Calculated properties

According to DFT-r2SCAN, rhombohedral CdPb<sub>6</sub>STe<sub>6</sub> in R3m has a formation energy per atom of -0.51 eV per atom.
At the rVV10 level, trigonal Pt<sub>4</sub>Se<sub>7</sub>Te in P3m1 shows a formation energy per atom of -0.34 eV per atom.
At the DFT-PBEsol level, trigonal In<sub>5</sub>AlAs<sub>6</sub> in P31m shows a formation energy per atom of -0.23 eV per atom.
At the r2SCAN+D3(BJ) level, trigonal Sn<sub>3</sub>TiSSe<sub>7</sub> in P3m1 shows a formation energy per atom of -0.65 eV per atom.
At the DFT-PBEsol level, monoclinic Y<sub>4</sub>GeAsSe<sub>2</sub> in P2/m shows a formation energy per atom of -1.64 eV per atom.
At the rev-vdW-DF2 level, triclinic C<sub>3</sub>Te<sub>8</sub> in P-1 shows a formation energy per atom of 0.58 eV per atom.
At the DFT-HSE06 level, trigonal Al<sub>2</sub>Au<sub>3</sub>PdCa<sub>2</sub> in P3m1 shows a formation energy per atom of -0.71 eV per atom.
According to DFT (LDA), tetragonal Ni<sub>2</sub>UB<sub>2</sub>C in I4/mmm (remark: doubtful: it includes the strain energy of another functional's geometry) has a formation energy per atom of -0.38 eV per atom.
At the DFT-PBEsol level, trigonal PtSn<sub>2</sub>VSe<sub>8</sub> in P3m1 (remark: doubtful: it includes the strain energy of another functional's geometry) shows a formation energy per atom of -0.37 eV per atom.
At the MS-PBEl level, DyRu2Si2 in I4/mmm shows a formation energy per atom of -0.83 eV per atom.
At the optB88-vdW level, monoclinic Co<sub>2</sub>P<sub>2</sub>O<sub>7</sub> in P2<sub>1</sub>/c (remark: doubtful: it includes the strain energy of another functional's geometry) shows a formation energy per atom of -1.77 eV per atom.
According to DFT-HSE06, trigonal Bi<sub>2</sub>K<sub>2</sub>RbHg<sub>3</sub> in P3m1 (remark: doubtful: it includes the strain energy of another functional's geometry) has a formation energy per atom of -0.23 eV per atom.
According to SevenNet-0+D3(BJ) (machine-learned potential), trigonal GaAl<sub>3</sub>S<sub>4</sub>F<sub>4</sub> in P3m1 has a formation energy per atom of -1.84 eV per atom.
According to DFT-PBEsol, rhombohedral AuSrO<sub>2</sub> in R-3m has a formation energy per atom of -1.43 eV per atom.
According to DFT-HSE06, tetragonal Pb<sub>3</sub>SnSSe<sub>3</sub> in I4mm (remark: doubtful: it includes the strain energy of another functional's geometry) has a formation energy per atom of -0.54 eV per atom.
At the DFT-r2SCAN level, monoclinic Au<sub>5</sub>Si in C2/m shows a formation energy per atom of 0.05 eV per atom.
At the MS-PBEl level, tetragonal Mo<sub>2</sub>Ba<sub>2</sub>CO<sub>5</sub> in P4/mmm shows a formation energy per atom of -1.85 eV per atom.
According to DFT-PBEsol, monoclinic PbSnGe<sub>3</sub>Si in Cc (remark: doubtful: it relaxed to a cell whose proportions differ from the given one's by over 8%) has a formation energy per atom of 0.16 eV per atom.
At the DFT-r2SCAN level, monoclinic TaZrAl<sub>2</sub>N<sub>4</sub> in P2/m shows a formation energy per atom of -1.35 eV per atom.
At the DFT (LDA) level, ZrAgSi2 in P4/nmm (remark: doubtful: it includes the strain energy of another functional's geometry) shows a formation energy per atom of -0.45 eV per atom.
At the PET-MAD-S 1.6 (machine-learned potential) level, tetragonal Ga<sub>5</sub>PtRu<sub>4</sub> in P4/mmm shows a formation energy per atom of -0.41 eV per atom.
At the DFT-r2SCAN level, rhombohedral Mo<sub>3</sub>Ti<sub>2</sub> in R-3m shows a formation energy per atom of -0.15 eV per atom.
According to RPA@r2SCAN, CaAu4Sn in F-43m has a formation energy per atom of -0.39 eV per atom.
According to SCAN+rVV10, trigonal ZnCr<sub>8</sub>Nb<sub>3</sub> in P3m1 (remark: doubtful: it includes the strain energy of another functional's geometry) has a formation energy per atom of 0.22 eV per atom.